[scalar-relativistic r²SCAN] isolated neutral Be–Pb diatomic system, lowest-lying electronic state obtained: HOMO energy at 1.6 Å = -5.17 eV, HOMO energy at 1.8 Å = -5.33 eV, HOMO energy at 2 Å = -5.01 eV, HOMO energy at 2.2 Å = -4.76 eV
[r²SCAN+rVV10//rev-vdW-DF2] Ru(acac)(CO) on Ru(0001), acac: acetylacetonate (remark: the same calculation in rev-vdW-DF2 missed its lab check): formation energy w.r.t. Ru(s) + CH4(g) + H2O(g) + H2(g) = 6.25 eV
[TASK] defect complex of an oxygen vacancy and an added hydrogen atom near the a-HfO2/a-InGaZn4O7 heterointerface, 1.0 Å into the a-HfO2 from interface 1 (remark: one site in one model; the passivant doesn't stay bonded at the defect; includes a wider rearrangement of the stack; its depth differs with its charge; the same calculation in HSE06 missed its lab check): thermodynamic transition level ε(+3/+1) relative to the valence band maximum of amorphous InGaZn4O7 = 1.97 eV
[ωB97X-D3(BJ)] gas-phase reaction HF + Si(OSiH3)3 → H + SiF(OSiH3)3, second reactant: a molecular model of an E′ centre, which is a threefold Si with an unpaired electron; surface modeled: silica: r(Si–F) for the bond formed in the second product = 1.58 Å, Mayer bond order of the second product's new silicon–fluorine bond = 1.22, net charge on the second product's reaction-site silicon from Hirshfeld population analysis = 0.63 e